Relaxed structures from a DFT study of interstitial Si near the interface of SiO2 on Si(001) (model 3)

They can include metastable forms and reference structures, such as a clean host or a free molecule. Learned potentials proposed many of the starting structures, and made any amorphous part.

A periodic cell (H6O69Si134, charge +1, net moment 1 μB), relaxed in HSE06:
209
Lattice="10.8886 0 0 0 10.8886 0 0.5359 0.1607 30.0152" pbc="T T T"
O 2.814 8.132 0.165
O 8.314 2.653 0.265
Si 4.434 4.026 0.629
Si 1.67 7.024 0.603
Si 1.299 1.227 0.725
Si 3.933 9.247 0.654
Si 7.258 1.501 0.793
Si 9.43 3.728 0.834
Si 7.463 7.326 0.8
Si 9.159 9.039 0.767
Si 2.859 5.361 1.845
Si 8.329 5.467 1.992
Si 0.105 8.137 1.977
Si 5.588 8.163 1.97
Si 2.831 10.863 1.99
Si 5.676 2.696 2.076
Si 8.32 10.793 2.11
Si 0.058 2.58 2.169
Si 1.506 4.05 3.319
Si 4.228 6.722 3.28
Si 4.223 1.333 3.352
Si 6.975 4.119 3.408
Si 9.719 6.746 3.395
Si 1.453 9.515 3.359
Si 6.85 9.532 3.424
Si 9.64 1.237 3.523
Si 2.858 8.118 4.649
Si 2.861 2.707 4.704
Si 0.18 5.399 4.744
Si 5.564 5.434 4.737
Si 8.288 8.137 4.702
Si 8.297 2.707 4.765
Si 0.149 10.817 4.822
Si 5.541 10.896 4.784
Si 1.502 1.352 6.099
Si 6.918 1.374 6.124
Si 4.209 4.071 6.091
Si 9.684 4.053 6.102
Si 1.523 6.792 6.08
Si 6.932 6.8 6.09
Si 4.176 9.491 6.074
Si 9.63 9.477 6.121
Si 8.305 5.429 7.432
Si 0.135 8.134 7.445
Si 5.563 8.168 7.444
Si 2.842 10.869 7.447
Si 0.14 2.701 7.471
Si 5.567 2.736 7.47
Si 2.867 5.443 7.462
Si 8.289 10.887 7.464
Si 4.195 1.364 8.792
Si 9.649 1.36 8.841
Si 1.5 4.075 8.814
Si 6.944 4.098 8.821
Si 4.219 6.817 8.834
Si 9.665 6.78 8.798
Si 1.47 9.522 8.81
Si 6.905 9.544 8.813
Si 8.287 8.156 10.119
Si 2.868 2.728 10.172
Si 8.29 2.743 10.2
Si 11.025 5.429 10.162
Si 5.597 5.464 10.188
Si 2.841 8.19 10.183
Si 5.541 10.927 10.162
Si 11.019 10.885 10.187
Si 1.512 1.371 11.533
Si 6.863 1.415 11.537
Si 4.233 4.098 11.537
Si 1.495 6.785 11.521
Si 6.959 6.839 11.543
Si 9.615 9.509 11.489
Si 4.18 9.598 11.541
Si 9.674 4.107 11.559
Si 10.961 8.117 12.825
Si 5.579 8.245 12.837
Si 8.205 10.871 12.792
Si 11.061 2.737 12.879
Si 2.898 5.462 12.894
Si 8.321 5.487 12.927
Si 5.548 2.787 12.983
Si 2.849 10.951 12.967
Si 9.584 1.336 14.057
Si 1.418 9.468 14.136
Si 4.274 6.893 14.207
Si 1.558 4.09 14.261
Si 6.957 4.174 14.322
Si 9.664 6.839 14.329
Si 6.869 9.599 14.258
Si 4.188 1.453 14.409
Si 10.869 10.799 15.386
Si 8.373 2.716 15.51
Si 2.819 8.2 15.503
Si 11.097 5.446 15.608
Si 8.267 8.282 15.605
Si 5.581 0.09 15.72
Si 5.742 5.73 15.656
Si 3.029 3.005 15.813
O 1.025 0.951 16.106
Si 10.072 3.709 16.78
Si 1.802 6.615 16.897
Si 3.993 9.663 16.872
Si 9.376 9.845 16.91
Si 7.269 1.265 16.977
Si 4.203 4.652 16.951
Si 6.907 7.174 17.141
Si 0.776 2.062 17.253
O 2.295 2.643 17.295
O 8.342 0.12 17.472
O 3.01 5.658 17.468
H 3.08 10.559 17.636
H 9.568 4.079 18.12
O 1.103 7.316 18.192
O 9.976 9.068 18.225
O 6.834 2.192 18.309
O 4.973 4.087 18.318
Si 5.386 8.536 18.313
O 11.141 1.257 18.561
O 9.6 6.495 18.885
Si 10.633 7.76 18.92
Si 6.331 3.568 18.966
Si 7.99 6.288 19.058
O 6.08 9.802 19.139
O 7.47 4.701 19.196
O 4.794 7.555 19.506
Si 10.878 1.292 20.144
O 4.682 0.875 20.366
O 11.022 8.19 20.43
O 9.295 1.25 20.544
O 7.725 7.044 20.503
Si 5.652 10.464 20.54
O 5.907 3.206 20.62
O 0.621 2.679 20.655
O 0.646 10.839 20.782
O 3.215 3.017 20.899
Si 4.577 7.791 21.095
Si 4.561 2.24 21.186
O 6.973 0.12 21.281
O 1.6 5.027 21.425
O 4.818 9.372 21.396
Si 10.877 9.481 21.385
Si 1.749 3.408 21.532
O 3.099 7.291 21.483
Si 8.538 0.284 21.611
O 9.285 9.747 21.603
Si 7.243 3.492 21.884
Si 7.215 6.642 21.995
O 5.64 6.977 22.01
O 7.469 5.052 22.068
Si 2.383 6.12 22.332
O 4.85 2.049 22.769
O 0.691 9.192 22.791
O 1.561 2.82 23.012
O 8.619 0.944 23.08
O 3.53 5.256 23.083
O 7.911 7.21 23.336
O 1.422 6.767 23.443
Si 5.949 2.842 23.703
H 1.929 3.244 23.794
Si 0.738 8.126 23.995
O 5.253 4.029 24.533
O 10.156 7.753 24.494
Si 8.06 0.909 24.594
Si 3.933 4.971 24.613
O 6.819 1.961 24.716
Si 8.703 7.16 24.77
O 7.415 10.36 24.914
O 2.693 4.132 25.244
O 1.55 8.781 25.197
O 8.81 5.655 25.392
O 4.204 6.353 25.366
O 9.298 1.337 25.519
O 5.488 8.642 25.794
O 7.991 8.067 25.908
Si 6.95 9.299 26.047
O 0.777 2.572 26.134
H 3.066 10.554 26.147
Si 4.58 7.476 26.475
Si 2.263 9.384 26.514
Si 10.177 2.12 26.631
Si 2.044 3.471 26.584
O 9.384 3.502 26.942
Si 9.028 5.088 26.913
O 3.248 8.19 27.046
O 3.181 2.553 27.258
O 5.386 4.031 27.398
O 6.942 10.086 27.46
O 1.649 4.659 27.587
O 10.245 5.931 27.596
O 5.409 6.697 27.623
O 1.143 9.841 27.59
O 7.663 5.304 27.737
O 10.381 1.065 27.84
O 5.381 1.342 27.761
Si 4.605 2.735 28.001
Si 6.101 5.316 28.11
Si 0.596 5.442 28.534
Si 6.161 11.03 28.527
Si 11.056 10.668 28.587
O 9.944 9.659 29.2
O 1.4 6.626 29.283
O 5.105 10.105 29.327
H 7.715 7.236 29.383
O 7.217 0.853 29.508
O 4.401 3.07 29.57
O 10.864 4.402 29.588
H 2.38 2.311 29.743
O 5.896 5.192 29.713
O 0.969 0.286 29.885

A periodic cell (H6O69Si134), relaxed in HSE06:
209
Lattice="10.8886 0 0 0 10.8886 0 0.5359 0.1607 30.0152" pbc="T T T"
O 2.813 8.141 0.177
O 8.307 2.664 0.273
Si 4.44 4.034 0.635
Si 1.667 7.033 0.605
Si 1.296 1.231 0.721
Si 3.936 9.254 0.656
Si 7.257 1.505 0.793
Si 9.422 3.738 0.843
Si 7.46 7.334 0.801
Si 9.158 9.046 0.768
Si 2.859 5.369 1.843
Si 8.323 5.478 1.997
Si 0.104 8.147 1.979
Si 5.587 8.171 1.972
Si 2.832 10.875 1.986
Si 5.679 2.703 2.08
Si 8.32 10.801 2.111
Si 0.056 2.586 2.167
Si 1.502 4.061 3.314
Si 4.224 6.732 3.279
Si 4.22 1.344 3.351
Si 6.972 4.129 3.411
Si 9.715 6.757 3.395
Si 1.452 9.529 3.355
Si 6.847 9.542 3.423
Si 9.639 1.247 3.522
Si 2.855 8.131 4.644
Si 2.857 2.719 4.7
Si 0.178 5.41 4.74
Si 5.559 5.446 4.735
Si 8.285 8.149 4.699
Si 8.297 2.719 4.762
Si 0.148 10.828 4.819
Si 5.538 10.908 4.78
Si 1.498 1.366 6.094
Si 6.915 1.387 6.117
Si 4.203 4.085 6.085
Si 9.681 4.066 6.098
Si 1.519 6.805 6.073
Si 6.926 6.814 6.085
Si 4.171 9.504 6.069
Si 9.626 9.491 6.116
Si 8.3 5.443 7.424
Si 11.02 8.148 7.437
Si 5.558 8.182 7.438
Si 2.838 10.883 7.439
Si 0.137 2.715 7.466
Si 5.564 2.751 7.46
Si 2.862 5.459 7.454
Si 8.286 10.902 7.456
Si 4.191 1.382 8.779
Si 9.643 1.375 8.833
Si 1.495 4.092 8.805
Si 6.938 4.114 8.812
Si 4.213 6.832 8.827
Si 9.659 6.796 8.787
Si 1.464 9.537 8.801
Si 6.9 9.56 8.803
Si 5.536 0.059 10.147
Si 11.018 5.447 10.149
Si 8.282 8.172 10.106
Si 2.865 2.745 10.159
Si 8.283 2.76 10.189
Si 5.59 5.479 10.178
Si 2.834 8.207 10.173
Si 11.013 10.9 10.177
Si 1.508 1.389 11.516
Si 6.855 1.435 11.525
Si 4.226 4.115 11.527
Si 9.667 4.125 11.544
Si 1.485 6.803 11.509
Si 6.952 6.858 11.528
Si 9.608 9.524 11.478
Si 4.173 9.621 11.523
Si 10.951 8.133 12.817
Si 5.573 8.271 12.814
Si 8.198 10.889 12.775
Si 11.059 2.757 12.858
Si 2.886 5.481 12.879
Si 8.315 5.505 12.909
Si 2.842 0.082 12.951
Si 5.54 2.804 12.972
Si 9.584 1.356 14.029
Si 1.411 9.489 14.121
Si 1.546 4.109 14.247
Si 4.262 6.923 14.174
Si 6.862 9.62 14.239
Si 6.951 4.197 14.303
Si 9.65 6.855 14.319
Si 4.178 1.469 14.398
Si 10.858 10.819 15.37
Si 8.371 2.731 15.476
Si 2.813 8.223 15.484
Si 11.081 5.458 15.598
Si 5.73 5.769 15.611
Si 8.25 8.3 15.59
Si 5.573 0.103 15.704
Si 3.017 3.026 15.799
O 1.01 0.972 16.091
Si 10.058 3.717 16.768
Si 7.263 1.289 16.945
Si 4.206 4.683 16.909
Si 1.789 6.638 16.876
Si 3.983 9.681 16.864
Si 9.367 9.86 16.892
Si 6.875 7.205 17.117
Si 0.763 2.071 17.255
O 2.281 2.661 17.274
O 8.33 0.134 17.433
O 3.001 5.68 17.422
H 3.052 10.594 17.582
H 9.536 4.093 18.097
O 6.843 2.235 18.224
O 5.009 4.134 18.222
O 1.093 7.343 18.167
O 9.979 9.095 18.203
Si 5.354 8.553 18.33
O 11.124 1.26 18.553
O 9.583 6.516 18.809
Si 10.616 7.773 18.899
Si 6.316 3.573 18.975
Si 7.969 6.305 19.014
O 7.47 4.729 19.148
O 6.012 9.82 19.158
O 4.764 7.534 19.48
Si 10.913 1.262 20.153
O 7.698 7.083 20.434
O 10.988 8.175 20.419
O 5.876 3.174 20.478
O 4.702 0.806 20.594
O 9.343 1.22 20.587
Si 5.674 10.406 20.631
O 0.72 2.613 20.654
O 0.694 10.79 20.738
O 3.291 2.954 21.039
Si 4.63 7.675 21.098
Si 4.732 2.292 21.231
O 7.049 10.89 21.292
O 1.643 4.96 21.448
Si 10.925 9.461 21.396
O 3.131 7.226 21.497
O 4.925 9.232 21.464
Si 1.812 3.338 21.581
Si 8.575 0.278 21.669
O 9.37 9.764 21.728
Si 7.274 6.45 21.924
O 5.664 6.75 21.928
Si 8.344 4.315 21.966
Si 2.412 6.061 22.348
O 5.148 2.238 22.796
O 0.801 9.141 22.768
O 8.578 0.987 23.114
O 1.529 2.785 23.066
O 7.33 3.678 23.072
O 3.55 5.221 23.135
O 7.851 7.137 23.329
O 1.429 6.708 23.45
Si 6.117 2.991 23.85
H 1.925 3.206 23.833
Si 0.746 8.074 23.974
O 10.131 7.744 24.405
Si 8.044 0.935 24.631
O 5.279 4.084 24.685
Si 3.943 4.976 24.667
Si 8.681 7.149 24.726
O 6.807 1.955 24.875
O 7.434 10.358 24.929
O 1.503 8.697 25.234
O 2.695 4.136 25.291
O 8.834 5.658 25.392
O 4.143 6.384 25.407
O 9.315 1.319 25.549
O 5.495 8.645 25.814
O 8 8.055 25.893
Si 6.966 9.293 26.041
H 3.001 10.552 26.062
O 0.78 2.571 26.173
Si 4.569 7.497 26.496
Si 2.236 9.38 26.495
Si 10.172 2.125 26.648
Si 2.047 3.469 26.614
Si 9.029 5.098 26.909
O 9.384 3.512 26.961
O 3.258 8.243 27.081
O 3.178 2.548 27.3
O 5.39 4.029 27.44
O 6.957 10.072 27.469
O 1.653 4.653 27.628
O 10.244 5.939 27.608
O 5.394 6.704 27.645
O 1.136 9.865 27.587
O 7.663 5.322 27.738
O 5.382 1.337 27.785
O 10.375 1.089 27.882
Si 4.608 2.73 28.023
Si 6.103 5.327 28.119
Si 0.592 5.451 28.544
Si 6.174 11.02 28.525
Si 11.053 10.679 28.592
O 9.944 9.662 29.204
O 1.393 6.642 29.29
O 5.119 10.1 29.334
H 7.714 7.245 29.384
O 7.226 0.846 29.515
O 4.406 3.064 29.597
O 10.86 4.424 29.612
H 2.366 2.313 29.732
O 5.905 5.202 29.729
O 0.969 0.274 29.903

A periodic cell (H6O69Si134), relaxed in HSE06:
209
Lattice="10.8886 0 0 0 10.8886 0 0.5359 0.1607 30.0152" pbc="T T T"
O 2.815 8.121 0.168
O 8.315 2.645 0.265
Si 4.442 4.012 0.619
Si 1.671 7.01 0.593
Si 1.299 1.218 0.713
Si 3.933 9.237 0.651
Si 7.26 1.492 0.789
Si 9.435 3.719 0.825
Si 7.466 7.321 0.789
Si 9.166 9.034 0.753
Si 2.865 5.349 1.836
Si 8.331 5.46 1.982
Si 0.107 8.128 1.968
Si 5.591 8.155 1.963
Si 2.829 10.855 1.983
Si 5.678 2.686 2.073
Si 8.325 10.784 2.103
Si 0.059 2.569 2.163
Si 4.222 1.324 3.346
Si 1.507 4.043 3.31
Si 4.23 6.714 3.273
Si 6.977 4.113 3.401
Si 9.719 6.739 3.387
Si 1.452 9.508 3.353
Si 6.853 9.525 3.417
Si 9.641 1.23 3.518
Si 2.859 8.112 4.642
Si 2.861 2.701 4.698
Si 0.181 5.393 4.736
Si 5.565 5.429 4.731
Si 8.289 8.13 4.696
Si 8.298 2.702 4.759
Si 0.15 10.81 4.817
Si 5.542 10.889 4.777
Si 1.502 1.347 6.095
Si 6.917 1.37 6.117
Si 9.685 4.049 6.096
Si 4.209 4.067 6.085
Si 1.522 6.787 6.073
Si 6.932 6.796 6.086
Si 4.176 9.486 6.069
Si 9.63 9.472 6.116
Si 8.305 5.425 7.427
Si 0.135 8.129 7.44
Si 5.562 8.164 7.441
Si 2.843 10.865 7.442
Si 0.14 2.697 7.467
Si 5.567 2.732 7.464
Si 2.866 5.44 7.456
Si 8.289 10.884 7.458
Si 4.195 1.363 8.787
Si 9.647 1.357 8.837
Si 1.499 4.074 8.81
Si 6.943 4.096 8.816
Si 4.217 6.814 8.831
Si 9.664 6.778 8.794
Si 1.469 9.519 8.805
Si 6.904 9.543 8.809
Si 8.286 8.155 10.115
Si 2.868 2.727 10.168
Si 8.288 2.742 10.197
Si 11.024 5.429 10.159
Si 5.596 5.463 10.184
Si 2.839 8.189 10.18
Si 5.541 10.929 10.158
Si 11.017 10.882 10.183
Si 1.51 1.37 11.526
Si 6.861 1.416 11.538
Si 4.232 4.098 11.535
Si 1.492 6.786 11.52
Si 6.956 6.84 11.54
Si 9.611 9.508 11.488
Si 4.178 9.6 11.535
Si 9.67 4.108 11.554
Si 10.954 8.116 12.827
Si 5.577 8.25 12.832
Si 8.203 10.871 12.793
Si 11.058 2.737 12.87
Si 2.898 5.465 12.891
Si 8.319 5.487 12.924
Si 5.548 2.791 12.985
Si 2.847 10.952 12.961
Si 9.581 1.342 14.053
Si 1.414 9.472 14.132
Si 4.275 6.899 14.202
Si 1.554 4.09 14.251
Si 6.955 4.184 14.327
Si 9.655 6.84 14.333
Si 6.864 9.6 14.26
Si 4.186 1.453 14.406
Si 10.864 10.803 15.384
Si 8.37 2.717 15.509
Si 2.814 8.202 15.496
Si 11.09 5.438 15.601
Si 8.252 8.278 15.614
Si 5.578 0.092 15.721
Si 5.746 5.754 15.655
Si 3.026 3.012 15.803
O 1.017 0.952 16.107
Si 10.07 3.704 16.783
Si 4.213 4.655 16.936
Si 1.796 6.611 16.886
Si 3.98 9.666 16.869
Si 9.371 9.845 16.903
Si 7.263 1.275 16.985
Si 6.898 7.189 17.172
Si 0.775 2.058 17.266
O 2.292 2.649 17.278
O 3.01 5.66 17.442
O 8.34 0.122 17.45
H 3.053 10.575 17.597
H 9.565 4.091 18.115
O 1.087 7.306 18.174
O 9.984 9.072 18.209
O 6.837 2.199 18.287
O 4.994 4.083 18.259
Si 5.369 8.556 18.329
O 11.149 1.258 18.573
O 9.579 6.511 18.879
Si 10.624 7.758 18.916
Si 6.321 3.56 19.004
O 7.471 4.707 19.118
Si 7.974 6.273 19.098
O 6.049 9.84 19.122
O 4.795 7.579 19.528
Si 10.86 1.286 20.161
O 4.674 0.965 20.305
O 11.028 8.189 20.417
O 9.272 1.199 20.512
Si 5.585 10.539 20.507
O 5.873 3.241 20.557
O 7.725 6.962 20.566
O 0.608 2.668 20.674
O 0.63 10.829 20.794
O 3.204 3.041 20.918
Si 4.529 7.895 21.105
Si 4.615 2.333 21.16
O 4.628 9.5 21.3
O 6.932 10.966 21.279
Si 10.847 9.471 21.381
Si 1.746 3.397 21.55
O 1.586 5.024 21.466
O 3.089 7.288 21.484
Si 8.498 0.257 21.589
O 9.252 9.716 21.567
Si 7.669 3.647 22.066
Si 7.156 6.717 22.082
O 5.659 7.303 22.089
O 7.077 5.157 22.338
Si 2.399 6.112 22.35
O 4.908 2.102 22.733
O 0.637 9.169 22.796
O 1.54 2.81 23.03
O 8.605 0.883 23.07
O 3.566 5.267 23.086
O 7.99 7.297 23.355
O 1.452 6.774 23.472
Si 6.074 2.864 23.642
H 1.97 3.209 23.792
Si 0.759 8.129 24.013
O 5.288 3.985 24.549
Si 8.042 0.879 24.582
Si 3.995 4.929 24.6
O 10.215 7.745 24.61
O 6.774 1.869 24.738
Si 8.737 7.167 24.797
O 7.474 10.299 24.935
O 2.722 4.122 25.238
O 1.61 8.839 25.162
O 8.826 5.641 25.386
O 4.239 6.314 25.378
O 9.3 1.329 25.493
O 5.507 8.62 25.81
O 8.007 8.024 25.97
O 0.788 2.562 26.119
Si 6.974 9.266 26.064
H 3.121 10.556 26.212
Si 4.595 7.447 26.47
Si 2.3 9.381 26.513
Si 10.183 2.104 26.595
Si 2.057 3.462 26.559
O 9.4 3.487 26.939
Si 9.034 5.069 26.9
O 3.257 8.16 27.038
O 3.176 2.542 27.267
O 5.391 4.018 27.408
O 6.949 10.065 27.477
O 1.652 4.644 27.575
O 10.243 5.916 27.603
O 5.415 6.686 27.645
O 1.16 9.816 27.588
O 7.674 5.281 27.738
O 10.393 1.047 27.812
O 5.379 1.327 27.77
Si 4.604 2.722 27.993
Si 6.112 5.301 28.107
Si 0.602 5.423 28.52
Si 6.163 11.016 28.523
Si 11.068 10.657 28.563
O 9.955 9.653 29.19
O 1.404 6.608 29.279
O 5.104 10.098 29.332
H 7.715 7.229 29.374
O 7.215 0.84 29.514
O 4.404 3.055 29.57
O 10.882 4.388 29.591
H 2.385 2.31 29.743
O 5.914 5.175 29.717
O 0.972 0.281 29.87

A periodic cell (H6O69Si134, charge +1, net moment 1 μB), relaxed in HSE06:
209
Lattice="10.8886 0 0 0 10.8886 0 0.5359 0.1607 30.0152" pbc="T T T"
O 2.82 8.127 0.175
O 8.313 2.644 0.274
Si 4.429 4.015 0.631
Si 1.675 7.022 0.613
Si 1.294 1.215 0.729
Si 3.946 9.238 0.654
Si 7.261 1.481 0.783
Si 7.459 7.314 0.816
Si 9.155 9.02 0.786
Si 9.421 3.72 0.854
Si 2.862 5.356 1.851
Si 8.323 5.459 2.008
Si 0.108 8.13 1.987
Si 5.588 8.158 1.982
Si 2.84 10.86 1.983
Si 5.676 2.68 2.067
Si 8.321 10.786 2.115
Si 0.064 2.579 2.175
Si 1.506 4.052 3.324
Si 4.228 6.718 3.286
Si 4.223 1.329 3.352
Si 6.967 4.107 3.409
Si 9.719 6.741 3.402
Si 1.458 9.516 3.357
Si 6.85 9.531 3.431
Si 9.643 1.234 3.523
Si 2.86 8.12 4.649
Si 2.863 2.708 4.704
Si 0.182 5.4 4.75
Si 5.563 5.431 4.739
Si 8.29 8.138 4.704
Si 8.299 2.706 4.763
Si 0.154 10.817 4.821
Si 5.542 10.898 4.786
Si 1.503 1.356 6.098
Si 6.92 1.378 6.123
Si 4.208 4.074 6.092
Si 9.683 4.055 6.101
Si 1.524 6.797 6.081
Si 6.932 6.802 6.088
Si 4.176 9.495 6.074
Si 9.633 9.481 6.121
Si 8.307 5.436 7.429
Si 0.139 8.142 7.445
Si 5.565 8.173 7.441
Si 2.845 10.876 7.444
Si 0.143 2.707 7.469
Si 5.571 2.743 7.468
Si 2.869 5.451 7.46
Si 8.293 10.894 7.461
Si 4.197 1.374 8.787
Si 9.651 1.369 8.838
Si 1.501 4.085 8.81
Si 6.945 4.109 8.817
Si 4.221 6.827 8.831
Si 9.667 6.789 8.794
Si 1.472 9.533 8.808
Si 6.907 9.553 8.807
Si 8.291 8.169 10.112
Si 2.872 2.74 10.166
Si 8.294 2.759 10.194
Si 11.027 5.442 10.156
Si 5.6 5.478 10.183
Si 2.845 8.203 10.179
Si 5.545 10.94 10.155
Si 11.023 10.899 10.184
Si 1.515 1.389 11.527
Si 6.864 1.434 11.527
Si 4.234 4.115 11.53
Si 1.496 6.799 11.514
Si 6.963 6.855 11.535
Si 9.617 9.523 11.481
Si 4.183 9.614 11.534
Si 9.676 4.123 11.553
Si 10.963 8.133 12.818
Si 5.585 8.265 12.827
Si 8.213 10.896 12.777
Si 11.069 2.76 12.872
Si 2.898 5.478 12.887
Si 8.327 5.506 12.92
Si 2.853 0.081 12.958
Si 5.551 2.807 12.973
Si 9.592 1.36 14.044
Si 1.42 9.489 14.125
Si 4.273 6.915 14.189
Si 6.875 9.629 14.237
Si 1.558 4.113 14.262
Si 6.962 4.194 14.311
Si 9.668 6.857 14.325
Si 4.189 1.479 14.398
Si 10.875 10.824 15.375
Si 8.384 2.741 15.497
Si 2.823 8.223 15.488
Si 11.1 5.47 15.614
Si 5.737 5.751 15.635
Si 8.275 8.32 15.582
Si 5.587 0.117 15.698
Si 3.025 3.021 15.812
O 1.028 0.967 16.111
Si 10.083 3.723 16.78
Si 3.986 9.706 16.845
Si 4.201 4.675 16.936
Si 1.81 6.647 16.894
Si 9.385 9.875 16.897
Si 7.278 1.286 16.951
Si 6.882 7.234 17.092
Si 0.779 2.071 17.266
O 2.298 2.657 17.297
O 8.347 0.146 17.457
O 3.015 5.683 17.462
H 3.071 10.608 17.596
H 9.58 4.091 18.12
O 1.131 7.367 18.192
O 10 9.119 18.217
O 6.85 2.22 18.281
O 4.98 4.108 18.299
Si 5.368 8.591 18.295
O 11.136 1.268 18.573
O 9.618 6.548 18.819
Si 6.357 3.604 18.913
Si 10.655 7.81 18.909
Si 8.008 6.353 18.959
O 7.492 4.758 19.095
O 6.076 9.847 19.116
O 4.753 7.615 19.479
Si 10.953 1.298 20.171
O 4.832 0.982 20.406
O 7.723 7.047 20.431
O 11.01 8.21 20.434
Si 5.712 10.505 20.541
O 9.387 1.305 20.645
O 0.797 2.653 20.63
O 6.055 3.345 20.603
O 0.714 10.828 20.781
O 3.385 3.093 20.969
Si 4.558 7.847 21.071
Si 4.758 2.349 21.233
O 7.067 10.958 21.261
O 1.672 5.018 21.438
O 4.824 9.426 21.371
Si 10.935 9.49 21.416
Si 1.879 3.404 21.546
O 3.098 7.325 21.505
Si 7.435 4.181 21.588
Si 8.594 0.323 21.678
O 9.368 9.8 21.711
Si 7.155 6.503 21.862
O 5.628 7.004 21.951
Si 2.425 6.125 22.353
O 5.104 2.163 22.787
O 0.778 9.162 22.803
O 1.668 2.79 23.012
O 8.558 1.01 23.131
O 7.175 3.648 23.076
O 3.581 5.281 23.121
O 7.888 6.873 23.258
O 1.437 6.73 23.464
H 1.936 3.251 23.815
Si 6.016 2.904 23.92
Si 0.706 8.073 23.991
O 10.077 7.7 24.332
Si 8.039 0.901 24.654
O 5.148 3.982 24.712
Si 3.878 4.975 24.674
Si 8.67 7.038 24.695
O 6.771 1.896 24.9
O 7.442 10.313 24.902
O 2.587 4.176 25.253
O 1.409 8.672 25.288
O 8.853 5.586 25.404
O 4.147 6.356 25.422
O 9.294 1.303 25.573
O 7.928 7.976 25.792
O 5.46 8.636 25.807
Si 6.946 9.252 26.017
H 2.972 10.507 26.036
O 0.764 2.546 26.184
Si 4.557 7.481 26.513
Si 2.205 9.353 26.517
Si 2.028 3.46 26.607
Si 10.163 2.098 26.681
Si 9.04 5.067 26.941
O 9.373 3.478 27.002
O 3.231 8.209 27.078
O 3.217 2.562 27.217
O 5.433 4.013 27.434
O 6.959 10.045 27.436
O 10.265 5.916 27.604
O 5.399 6.693 27.648
O 1.145 9.857 27.629
O 1.661 4.621 27.651
O 5.384 1.317 27.78
O 7.676 5.332 27.752
O 10.367 1.056 27.9
Si 4.621 2.722 28.003
Si 6.114 5.318 28.132
Si 6.184 10.995 28.513
Si 0.602 5.434 28.561
Si 11.042 10.653 28.628
O 9.933 9.627 29.214
O 1.405 6.628 29.294
O 5.136 10.069 29.322
H 7.712 7.233 29.398
O 7.245 0.822 29.491
O 4.382 3.068 29.568
O 10.854 4.414 29.62
H 2.352 2.266 29.703
O 5.901 5.189 29.734
O 0.936 0.254 29.946
